Computed values

r²SCAN+D4 run on AlBrI2 (Cm, no. 8), Al_i⁰ defect, 36-atom cell finished: calculated largest energy gap near the Fermi level = 1.279 eV, calculated E_LUMO − E_HOMO = 0.618 eV
DD-RSH-CAM run on α-SrSiO3, Ca_Sr defect (site 2 of 2), 1 in 6 finished: calculated largest energy gap near the Fermi level = 8.997 eV, calculated E_LUMO − E_HOMO = 8.997 eV
DD-RSH-CAM run on cubic double perovskite Sr2AlNbO6 finished: calculated largest energy gap near the Fermi level = 5.898 eV, calculated E_LUMO − E_HOMO = 5.898 eV
vdW-DF3-opt1 run on hexagonal InGaO3 (P63/mmc) finished: calculated largest energy gap near the Fermi level = 1.472 eV, calculated E_LUMO − E_HOMO = 1.472 eV; vs observed: InGaO3 (β-Ga2O3 type, C2/m): band gap = 3.3 eV (approximate)